{"compound": "SrRhZnGa", "space_group": "R3m, No. 160", "method": "r²SCAN", "per-atom electron population of the occupied Ga(4p) states": 2.8, "centre of gravity of the occupied Ga 4p states with respect to the Fermi energy [eV]": -2.77}
{"compound": "Sr3Al2Si2", "space_group": "Immm", "method": "r²SCAN", "per-atom electron population of the occupied Al(3p) states": 2.6, "centre of gravity of the occupied Al 3p states with respect to the Fermi energy [eV]": -2.62, "per-atom electron population of the occupied Si(3p) states": 3.8, "centre of gravity of the occupied Si 3p states with respect to the Fermi energy [eV]": -2.07}
{"compound": "Tl2CrO4 (thallous chromate)", "space_group": "C2/m, No. 12", "method": "r²SCAN", "per-atom electron population of the occupied O(2p) states": 4.7, "centre of gravity of the occupied O 2p states with respect to the top of the valence band [eV]": -2.46}
{"compound": "C22H26F4I2N4O2", "space_group": "P-1, No. 2", "method": "r2SCAN+rVV10", "per-atom electron population of the occupied C(2p) states": 2.7, "centre of gravity of the occupied C 2p states with respect to the top of the valence band [eV]": -5.01, "per-atom electron population of the occupied H(1s) states": 0.7, "centre of gravity of the occupied H 1s states with respect to the top of the valence band [eV]": -5.35, "per-atom electron population of the occupied O(2p) states": 4.7, "centre of gravity of the occupied O 2p states with respect to the top of the valence band [eV]": -2.94}
{"compound": "Tl2AgYCl6", "space_group": "P21/c, No. 14", "method": "r2SCAN+rVV10", "per-atom electron population of the occupied Tl(6s) states": 2.0, "centre of gravity of the occupied Tl 6s states with respect to the top of the valence band [eV]": -3.18, "per-atom electron population of the occupied Tl(6p) states": 0.7, "per-atom electron population of the occupied Ag(4d) states": 9.9, "centre of gravity of the occupied Ag 4d states with respect to the top of the valence band [eV]": -1.43, "per-atom electron population of the occupied Y(4d) states": 1.6}
{"compound": "LuRhO3", "space_group": "Pnma", "method": "r²SCAN", "per-atom electron population of the occupied Lu(5d) states": 1.2, "centre of gravity of the occupied Lu 5d states with respect to the top of the valence band [eV]": -4.62, "per-atom electron population of the occupied Lu(4f) states": 14, "centre of gravity of the occupied Lu 4f states with respect to the top of the valence band [eV]": -3.24, "per-atom electron population of the occupied Rh(4d) states": 7.3, "centre of gravity of the occupied Rh 4d states with respect to the top of the valence band [eV]": -2.64}
{"compound": "Sr3WO6", "space_group": "Cc", "method": "r²SCAN", "per-atom electron population of the occupied W(5d) states": 3.0, "centre of gravity of the occupied W 5d states with respect to the top of the valence band [eV]": -3.87, "per-atom electron population of the occupied O(2p) states": 5.1, "centre of gravity of the occupied O 2p states with respect to the top of the valence band [eV]": -1.77}
{"compound": "LuSc2Pd4Si4", "space_group": "Immm, No. 71", "method": "r²SCAN", "per-atom electron population of the occupied Lu(5d) states": 2.2, "centre of gravity of the occupied Lu 5d states with respect to the Fermi energy [eV]": -2.90, "per-atom electron population of the occupied Lu(4f) states": 14, "centre of gravity of the occupied Lu 4f states with respect to the Fermi energy [eV]": -5.32, "per-atom electron population of the occupied Sc(3d) states": 1.9, "centre of gravity of the occupied Sc 3d states with respect to the Fermi energy [eV]": -2.36}